Simulation summary

Within r2SCAN+rVV10, SrYTe2 (space group R-3m) is found to have a formation energy per atom of -1.77 eV atom⁻¹.

Au4Pt4Pd (space group I4/mmm) was studied in r2SCAN meta-GGA, where its absorption cross section per unit volume of a small sphere in water from 400 to 700 nm equals 18 μm²/μm³ and its absorption cross section per unit volume of a small sphere in water from 700 to 1350 nm equals 3.4 μm²/μm³.

C9H9BN6O3 (space group P63/m) was studied in r2SCAN+rVV10, where its bulk-to-shear modulus ratio equals 3.37, its longitudinal sound velocity vL equals 3.82 km s⁻¹, its transverse sound velocity equals 1.76 km s⁻¹, its Debye sound velocity vD equals 1.98 km s⁻¹, its Debye temperature equals 279 K and its amorphous limit of the lattice thermal conductivity equals 0.91 W/m-K.

Within r2SCAN meta-GGA, Zn2ScCa (space group P4/mmm) is found to have an avg. Bader vol. (Ca) of 15.1 Å^3, an avg. Bader vol. (Sc) of 12.7 Å^3 and an avg. Bader vol. (Zn) of 28.3 Å^3.

Within r2SCAN+U+rVV10, CsTlNiI4 (space group P21/m) is found to have an energy above the convex hull of 31 meV atom⁻¹, a volumetric mass density of 5.31 g/cc and a ΔEf with SOC of -0.777 eV atom⁻¹.

Al2CoLa3O9 (space group P-3m1) was studied in r2SCAN+U, where its elastic shear modulus equals 141 GPa, its tensile modulus equals 347 GPa, its Poisson ratio equals 0.23, its volumetric mass density equals 6.87 g/cc, its bulk modulus under hydrostatic loading equals 214 GPa and its A^U equals 0.04.

Al2AgZr (space group P4/mmm) was studied in r2SCAN meta-GGA, where its 11 component of the elastic stiffness tensor in Voigt notation equals 180 GPa, its 12 component of the elastic stiffness tensor in Voigt notation equals 83.6 GPa, its 13 component of the elastic stiffness tensor in Voigt notation equals 79.8 GPa, its 33 component of the elastic stiffness tensor in Voigt notation equals 169 GPa, its 44 component of the elastic stiffness tensor in Voigt notation equals 79.8 GPa and its 66 component of the elastic stiffness tensor in Voigt notation equals 76.8 GPa.

Within r2SCAN meta-GGA, Pd3BiO6 (space group Cmmm) is found to have a 44 component of the elastic stiffness tensor in Voigt notation of 44.4 GPa, a 55 component of the elastic stiffness tensor in Voigt notation of 47.5 GPa and a 66 component of the elastic stiffness tensor in Voigt notation of 84.2 GPa.

kutnahorite (CaMnC2O6) was studied in r2SCAN+U shifted to the HSE06 gap, where its direct absorption edge (α = 1 μm⁻¹) equals 5.73 eV, its theoretical offset of the absorption onset above the band gap equals 0.15 eV, its direct absorption edge (α = 10 μm⁻¹) equals 5.97 eV, its linear absorption coefficient (direct transitions, 589 nm) equals 0.00 per μm and its limiting efficiency of a 0.5-micrometre-thick solar cell based on the direct absorption spectrum equals 0.0 %.

Within r2SCAN meta-GGA, Ir4TiY2Si3 (space group P-4m2) is found to have an avg. Bader vol. (Y) of 14.5 Å^3, an avg. Bader vol. (Ti) of 10.0 Å^3, an avg. Bader vol. (Ir) of 23.9 Å^3 and an avg. Bader vol. (Si) of 11.9 Å^3.

Within r2SCAN+U+rVV10, AuFeBrCl3 (space group P1) is found to have an energy offset ΔE to the next same-spin valence band of 0.14 eV.

Within r2SCAN meta-GGA, Sn4PdRh3Sr2 (space group P-4m2) is found to have a V/N of 22.5 Å3/atom.